InCu3O2 [R-3m], (0001) surface, 6.5 Å film by RPBE (remark: doubtful: it includes the strain energy of another functional's geometry) → surface energy 0.05 J/m²
hafnium zirconate (HfZrO4) [P21], (001) surface plane, 15.8 Å thick film by PET-OMat-S+D3(BJ) (machine-learned potential) → surface energy 2.47 J/m²
rocksalt lead monoselenide(001) surface, 12.4 Å thick film by SCAN → surface energy 0.22 J/m²
Hf2Zr3N5 [C2/m], (100) surface, 13.9 Å film by PBEsol → surface energy 2.89 J/m²